First-principles data

HSE06 on r2SCAN geometries gives an In atom (bonded to 5 O; 3.65 Å from the defect) at interstitial H (charge -1; as H on metal; nearest metals Zn at 1.7 Å, Zn at 1.9 Å, Zn at 2.1 Å, Ga at 2.7 Å and Zn at 2.7 Å) in low-density a-InGaZnO4 (ρ = 5.53 g/cm³) (remark: such values missed their lab check, which had only other elements; a learned potential made the glass; usually not the lowest form at this charge; the sign means little, as η is near 1) a ¹¹⁵In quadrupolar coupling constant C_Q of 238 MHz.
HSE06 on r2SCAN geometries predicts that an In atom (bonded to 5 O; 2.94 Å from the defect) at interstitial H (charge -1; as a hydroxyl; nearest metals Ga at 2.4 Å, Ga at 2.4 Å, Ga at 2.6 Å, In at 2.9 Å and In at 3.1 Å) in amorphous ternary oxide containing indium and gallium in a mole ratio of 1 to 1 (remark: such values missed their lab check, which had only other elements; a learned potential made the glass; it may ionize in a larger cell; metals trap two of the electrons, and in HSE06 such forms are almost never as stable as charge +1; includes a lasting rearrangement of the glass) has a ¹¹⁵In quadrupolar coupling constant C_Q of -367 MHz.
LAK on r2SCAN geometries predicts that an In atom (bonded to 6 O; 3.74 Å from the defect) at an O vacancy holding one H (charge +1; as H on metal; the missing O was bonded to 3 In; nearest metals In at 1.9 Å, In at 2.0 Å, In at 2.9 Å, In at 3.6 Å and In at 3.7 Å) in amorphous-phase In2O3 (remark: such values missed their lab check, which had only other elements; a learned potential made the glass) has a ¹¹⁵In quadrupolar coupling constant C_Q of 112 MHz.
HSE06 on r2SCAN geometries predicts that an In atom (bonded to 5 O; to 6 O without the defect; 3.33 Å from the defect) at an O vacancy holding one H (charge +1; as H on metal; the missing O was bonded to 3 In and 1 Ga; nearest metals In at 2.0 Å, Ga at 2.0 Å, In at 2.7 Å, In at 3.3 Å and Ga at 3.6 Å) in amorphous In-Ga-Zn oxide (In:Ga:Zn = 2:1:1) (remark: such values missed their lab check, which had only other elements; a learned potential made the glass) has a ¹¹⁵In quadrupolar coupling constant C_Q of -334 MHz.
HSE06 on r2SCAN geometries predicts that an In atom (bonded to 5 O; to 6 O without the defect; 2.60 Å from the defect) at an O vacancy (charge +2; the missing O was bonded to 3 In and 1 Ga; nearest metals Ga at 2.1 Å, In at 2.5 Å, In at 2.5 Å, In at 2.6 Å and Zn at 2.8 Å) in amorphous oxide with a metal composition of In:Ga:Zn = 4:1:1 (remark: such values missed their lab check, which had only other elements; a learned potential made the glass) has a ¹¹⁵In quadrupolar coupling constant C_Q of -263 MHz.
LAK on r2SCAN geometries gives an In atom (bonded to 6 O; 2.60 Å from the defect) at interstitial H (charge -1; as a hydroxyl; nearest metals In at 2.6 Å, In at 2.6 Å, In at 2.6 Å, In at 2.7 Å and In at 3.4 Å) in amorphous oxide with a metal composition of In:Ga:Zn = 10:1:1 (remark: such values missed their lab check, which had only other elements; a learned potential made the glass; it may ionize in a larger cell; metals trap two of the electrons, and in HSE06 such forms are almost never as stable as charge +1) a ¹¹⁵In quadrupolar coupling constant C_Q of 112 MHz.
LAK on r2SCAN geometries gives an In atom (bonded to 5 O; 3.85 Å from the defect) at an O vacancy (charge +2; the missing O was bonded to 1 Ga and 3 Zn; nearest metals Zn at 2.2 Å, Ga at 2.5 Å, Zn at 2.6 Å, Zn at 2.7 Å and Zn at 3.4 Å) in amorphous oxide with a metal composition of In:Ga:Zn = 1:3:6 (remark: such values missed their lab check, which had only other elements; a learned potential made the glass; the sign means little, as η is near 1) a ¹¹⁵In quadrupolar coupling constant C_Q of 194 MHz.
LAK on r2SCAN geometries predicts that an In atom (bonded to 5 O; 3.86 Å from the defect) at interstitial H (charge +1; as a hydroxyl; nearest metals In at 2.6 Å, Zn at 2.6 Å, In at 2.7 Å, In at 3.1 Å and In at 3.2 Å) in amorphous ternary oxide containing indium and zinc in a mole ratio of 2 to 1 (remark: such values missed their lab check, which had only other elements; a learned potential made the glass; includes a lasting rearrangement of the glass) has a ¹¹⁵In quadrupolar coupling constant C_Q of 383 MHz.
r²SCAN gives an In atom (neighbours O at 2.05, 2.13, 2.19 and 2.26 Å; H at 1.82 Å; nearest metal In at 3.03 Å; 1.82 Å from the defect) at an O vacancy holding one H (charge +1; as H on metal; the missing O was bonded to 3 In and 1 Ga; nearest metals In at 2.0 Å, In at 2.2 Å, In at 2.3 Å, Ga at 2.8 Å and Zn at 3.2 Å) in amorphous oxide with a metal composition of In:Ga:Zn = 3:1:2 (remark: such values missed their lab check, which had only other elements; a learned potential made the glass) a ¹¹⁵In quadrupolar coupling constant C_Q of -214 MHz and an asymmetry parameter η of the electric field gradient tensor of 0.21.
HSE06 on r2SCAN geometries predicts that an In atom (bonded to 5 O at 2.07 to 2.24 Å) in amorphous ternary oxide containing indium and zinc in a mole ratio of 5 to 1 (defect-free, melt-quenched sample 2) (remark: such values missed their lab check, which had only other elements; a learned potential made the glass) has a ¹¹⁵In quadrupolar coupling constant C_Q of 398 MHz.
r²SCAN gives an In atom (bonded to 6 O; 3.97 Å from the defect) at interstitial H (charge +1; as a hydroxyl; nearest metals Ga at 2.4 Å, In at 2.7 Å, Ga at 2.8 Å, Ga at 3.0 Å and In at 3.2 Å) in amorphous ternary oxide containing indium and gallium in a mole ratio of 2 to 1 (remark: such values missed their lab check, which had only other elements; a learned potential made the glass) a ¹¹⁵In quadrupolar coupling constant C_Q of 309 MHz and an asymmetry parameter η of the electric field gradient tensor of 0.15.
r²SCAN gives an In atom (bonded to 5 O; 3.73 Å from the defect) at an O vacancy holding one H (charge -1; as H on metal; the missing O was bonded to 3 In and 1 Ga; nearest metals Ga at 1.6 Å, In at 2.2 Å, In at 2.4 Å, In at 2.5 Å and Ga at 3.4 Å) in amorphous In-Ga-Zn oxide (In:Ga:Zn = 2:1:2) (remark: such values missed their lab check, which had only other elements; a learned potential made the glass; it may ionize in a larger cell; metals trap two of the electrons, and in HSE06 such forms are almost never as stable as charge +1; includes a lasting rearrangement of the glass) a ¹¹⁵In quadrupolar coupling constant C_Q of 196 MHz and an asymmetry parameter η of the electric field gradient tensor of 0.72.